Simulation summary

Task: estimate the the study of doping limits (r2SCAN+rVV10, against HSE06's band edges) result for lithium aluminum disulfide (LiAlS2) in Pna21, orthorhombic.
Answer: depth of the n-type pinning level below the bottom of the conduction band 1.11 eV, p-type doping limit relative to the valence band maximum 0.94 eV and max(n-type doping limit below CBM, p-type doping limit above VBM) 1.11 eV

Task: estimate the the study of doping limits (r2SCAN+rVV10, against HSE06's band edges) result for ZnInSiAs3 in Cm, monoclinic.
Answer: depth of the n-type pinning level below the bottom of the conduction band 0.07 eV and p-type doping limit relative to the valence band maximum -0.28 eV

Task: estimate the the study of doping limits (r2SCAN, against HSE06's band edges) result for Sr3Ga2O6 in I4/mmm, tetragonal.
Answer: depth of the n-type pinning level below the bottom of the conduction band -0.08 eV and p-type doping limit relative to the valence band maximum 0.84 eV

Task: estimate the the study of doping limits (r2SCAN+rVV10, against HSE06's band edges) result for LiB6C in Amm2, orthorhombic.
Answer: depth of the n-type pinning level below the bottom of the conduction band -0.69 eV and p-type doping limit relative to the valence band maximum -0.24 eV

Q: What does the study of doping limits (r2SCAN, against HSE06's band edges) give for Ag5SiO4 in Pnnm?
A: The depth of the n-type pinning level below the bottom of the conduction band is 0.09 eV.

Q: What does the study of doping limits (r2SCAN, against HSE06's band edges) give for GaGeO3 in P-31m?
A: The depth of the n-type pinning level below the bottom of the conduction band is 0.68 eV and the p-type doping limit relative to the valence band maximum is 2.25 eV.

Task: estimate the the study of doping limits (r2SCAN+rVV10, against HSE06's band edges) result for tetradymite-type Sb2Te2Se.
Answer: depth of the n-type pinning level below the bottom of the conduction band 0.026 eV and p-type doping limit relative to the valence band maximum -0.55 eV

Task: estimate the the study of doping limits (r2SCAN, against HSE06's band edges) result for beta-NaFeO2-type magnesium tin nitride.
Answer: depth of the n-type pinning level below the bottom of the conduction band -0.55 eV and p-type doping limit relative to the valence band maximum 1.16 eV